We ran r²SCAN+rVV10//rev-vdW-DF2 on the surface reaction OH(ads) → H(ads) + O(ads) on Al-terminated θ-CuAl2(001) (remark: the same calculation in rev-vdW-DF2 missed its lab check) and found that its energy barrier for the surface reaction from the adsorbed initial state is 0.89 eV. We ran optB88-vdW//rev-vdW-DF2 on the reaction Ta(NH3)Cp(CO)* → TaCp(CO)* + NH3* on N-terminated ε-TaN(10-11) (remark: the same calculation in rev-vdW-DF2 missed its lab check; the barrier may be far too high, as the path may not begin at the reactant's lowest pose) and found that its energy barrier for the surface reaction from the adsorbed initial state is 0.39 eV. When the decomposition SiN(CH3)2* ⟶ N(CH3)2* + Si* over Si-terminated CoSi2(111) is calculated with rev-vdW-DF2 (remark: this method missed its lab check; the saddle has no imaginary mode on a rigid slab), the energy barrier for the surface reaction from the adsorbed initial state is 0.44 eV. When the surface reaction cyclo[CCCH(O)CHCHCH](ads) → cyclo[CCCCH(O)CHCH](ads) + H(ads) on Mo(321) is calculated with optB88-vdW//rev-vdW-DF2 (remark: the same calculation in rev-vdW-DF2 missed its lab check), the energy barrier for the surface reaction from the adsorbed initial state is 1.07 eV. We ran RPBE//rev-vdW-DF2 on the bond scission of adsorbed HCN that gives CN* and H* on ruthenium (0001) and found that its energy barrier for the surface reaction from the adsorbed initial state is 0.68 eV and its apparent activation barrier, referenced to the gas-phase reactant is -0.54 eV. When cleavage of hydrogen from surface-bound SiHBr2, with SiBr2 and H both staying adsorbed, on NbSi2(10-12) terminated by silicon is calculated with optB88-vdW//rev-vdW-DF2 (remark: the same calculation in rev-vdW-DF2 missed its lab check), the energy barrier for the surface reaction from the adsorbed initial state is 0.24 eV. We ran optB88-vdW//rev-vdW-DF2 on the surface reaction Ti(CH2)Cl3_ads → TiCl3_ads + CH2_ads on Al3Ti(110), Al termination (remark: the same calculation in rev-vdW-DF2 missed its lab check) and found that its energy barrier for the surface reaction from the adsorbed initial state is 0.68 eV. When the reaction CCHCHC(C)O* → CHCHC* + CCO* on Rh(211) is calculated with rev-vdW-DF2 (remark: this method missed its lab check), the energy barrier for the surface reaction from the adsorbed initial state is 1.10 eV. When *CH2CH → *CH2C + *H on the N/Ti-terminated TiN(100) facet is calculated with RPBE//rev-vdW-DF2, the energy barrier for the surface reaction from the adsorbed initial state is 1.61 eV. When the breakup of surface-bound SiBr2 into surface-bound SiBr and Br fragments on (021)-oriented, Si-terminated C49 TiSi2 (crystal axes chosen so that a < c < b) is calculated with rev-vdW-DF2 (remark: this method missed its lab check; the surface itself rearranges), the energy barrier for the surface reaction from the adsorbed initial state is 0.23 eV and the apparent activation barrier, referenced to the gas-phase reactant is -1.94 eV. We ran rev-vdW-DF2 on the splitting of surface-bound (CH3)3CNH2 into surface-bound (CH3)3CNH and one hydrogen adatom on the (001) face of beta-Mo2N terminated by molybdenum and nitrogen (remark: this method missed its lab check) and found that its energy barrier for the surface reaction from the adsorbed initial state is 1.03 eV and its apparent activation barrier, referenced to the gas-phase reactant is -0.57 eV. We ran optB88-vdW//rev-vdW-DF2 on the reaction Ir(C2H5)(CO)3* → Ir(C2H4)(CO)3* + H* on Ir(111) (remark: the same calculation in rev-vdW-DF2 missed its lab check; a ligand is bound by another atom than usual; only an estimate, as no saddle converged; further bonds break past the saddle) and found that its energy barrier for the surface reaction from the adsorbed initial state is 0.43 eV. We ran optB88-vdW//rev-vdW-DF2 on the surface reaction CH2NH_ads → CH2_ads + NH_ads on Al3Ta(110), Al termination (remark: the same calculation in rev-vdW-DF2 missed its lab check) and found that its energy barrier for the surface reaction from the adsorbed initial state is 0.85 eV and its apparent activation barrier, referenced to the gas-phase reactant is -0.73 eV. When *CH3NH2 → *CH2NH2 + *H on the Al/Co-terminated CoAl(110) facet is calculated with RPBE//rev-vdW-DF2, the energy barrier for the surface reaction from the adsorbed initial state is 1.00 eV and the apparent activation barrier, referenced to the gas-phase reactant is 0.51 eV. When the reaction AlH* → Al* + H* on W(110) is calculated with rev-vdW-DF2 (remark: this method missed its lab check), the energy barrier for the surface reaction from the adsorbed initial state is 0.04 eV. We ran optB88-vdW//rev-vdW-DF2 on *AlF2I → *AlFI + *F on the Al/Ir-terminated IrAl(110) facet (remark: the same calculation in rev-vdW-DF2 missed its lab check; a pose with a barely broken bond is lower) and found that its energy barrier for the surface reaction from the adsorbed initial state is 1.01 eV.